## eta2-AlCu, (100)-oriented surface, 8.9 Å thick
EAM (force field) results
surface energy: 1.2 J/m²

## rhombohedral W4Cr (space group R-3m, rhombohedral), (0001)-oriented surface, 9.0 Å thick
r2SCAN+rVV10 results
remark: doubtful: it includes the strain energy of another functional's geometry
surface energy: 4.4 J/m²

## TiNbRu2 (space group P4/mmm), (110) surface, 8.7 Å film
SevenNet-0 (machine-learned potential) results
surface energy: 1.4 J/m²

## D019 MoCo3 (space group P63/mmc, hexagonal), (0001)-oriented surface, 8.2 Å thick
DFT (PBEsol) results
remark: doubtful: it includes the strain energy of another functional's geometry
surface energy: 3.0 J/m²

## rutile GeO2 (space group P42/mnm), (001) surface, 5.8 Å film
DFT (PBE) results
surface energy: 0.9 J/m²

## tetragonal ordered Ge0.5SiSn0.5C (space group I-4m2, tetragonal), (100)-oriented surface, 5.3 Å thick
DFT (PBE) results
surface energy: 1.3 J/m²

## orthorhombic TiNbMo2 (space group Imm2, orthorhombic), (010)-oriented surface, 8.8 Å thick
PET-OMAD-S (machine-learned potential) results
surface energy: 2.5 J/m²

## δ-Ni2Si, (100)-oriented surface, 4.9 Å thick
PET-OMAD-S (machine-learned potential) results
surface energy: 2.1 J/m²

## wurtzite BP, (11-20)-oriented surface, 8.0 Å thick
LAK results
remark: doubtful: it includes the strain energy of another functional's geometry
surface energy: 1.7 J/m²

## monoclinic ordered Sc0.75Al0.25N (space group C2/m, monoclinic), (010)-oriented surface, 4.6 Å thick
r2SCAN+D3(BJ) results
remark: doubtful: it includes the strain energy of another functional's geometry
surface energy: 3.5 J/m²

## MgZn2S3 (space group Cc), (010) surface, 11.5 Å film
MACE-MPA-0 (machine-learned potential) results
surface energy: 0.5 J/m²

## orthorhombic CaTiO3, (100)-oriented surface, 5.4 Å thick
rigid-ion Morse (force field) results
surface energy: 1.5 J/m²

## tetragonal WB, (110)-oriented surface, 5.5 Å thick
DFT (PBEsol) results
surface energy: 2.9 J/m²

## rock-salt HfC, (001)-oriented surface, 11.6 Å thick
DFT (PBE) results
surface energy: 1.7 J/m²
measured: HfC (phase not stated): mean surface energy = 2.13 J/m² (1723 K, multiphase equilibrium)

## wurtzite AlP (space group P63mc), (11-20) surface, 15.5 Å film
r2SCAN meta-GGA results
remark: doubtful: it includes the strain energy of another functional's geometry
surface energy: 0.9 J/m²

## orthorhombic TiW5 (space group Cmmm, orthorhombic), (010)-oriented surface, 6.7 Å thick
PET-MAD-S 1.6 (machine-learned potential) results
surface energy: 3.5 J/m²